The recoil ejection of F from the surface of Si(111), with one H on each top Si atom, then modified (added HF: 5.2 per nm²) (kick along the outward normal to the F atom, which has 1 F-Si bond to the surface and is outermost, 1.15 nm² cell at 0 K) was studied in r²SCAN, where its length of its F-Si bond to the surface (before the kick) equals 1.58 Å and its Bader charge of the kicked F (before the kick) equals -0.83 e.